Calculations on lithium at an interstitial site in ZB indium(III) phosphide (charge +1) with hybrid DFT (HSE06) yield a radial distance R of the 4 nearest P atoms from Li of 2.55 Å, a Li–P stretching force constant for the 4 nearest P neighbors of 1.1 eV/Å², a radial distance R of the 6 nearest In atoms from Li of 3.04 Å and a Li–In stretching force constant for the 6 nearest In neighbors of 1.0 eV/Å².